DFT results

formula; symmetry; case; theory; net magnetic moment [μB/atom]
tolbachite (copper dichloride); -; sheet, 4-layer; r²SCAN+D3(BJ); 0.33
Ti₃In intermetallic; -; (0001) film, approximately 7 Å thick, with Hf on the outermost In sites; DFT (PBE); 0.42
Mn2VSbTe5; P3m1; -; DFT-LDA; 1.29
Pd₂Ni₃ intermetallic; Immm; -; DFT (PBE); 0.56